First-principles data

Compound; System; Theory; Remark; EB(Hf 4f7/2) (adsorbate-free surface E_vac = 0, calibrated to one experimental line) [eV]
hydroxylated monoclinic HfO2(-111) surface (2.3 terminal OH/nm², 2.3 bridging OH/nm²); "surface Hf atom (bonded to 6 O, and to N of the adsorbate; 1.8 Å below the adsorbate-free surface's top heavy atom) beside intact adsorbed tBuNH2, coverage = 0.76/nm2"; r2SCAN ΔSCF on r2SCAN+rVV10 geometries; "its lab check passed, but had no case like this; its calibration, in a metal, may not carry over; less sure for a transition metal in a compound"; 21.46